At the rev-vdW-DF2 level, the band of the Si-O stretch of OH bonded to Si (mixed with the bend of OH bonded to Si; motion of the slab's own bonds; the higher in wavenumber of 2 such; one mode per cell) at the reacting site after the step O-SiMe3* + MoO2Cl2 → O-MoO2Cl* + SiMe3Cl (earlier: SiMe3(NMe2) binds at O-H and loses NMe2 as HNMe2) on low-cristobalite SiO2(101) (single-silanol coverage: 4.9 nm⁻²) (1.6 nm² per periodic cell) (remark: not checked against measurements; the product may have lower forms) shows an integrated IR absorption intensity per cell, polarised along the surface normal of 1.7 km/mol.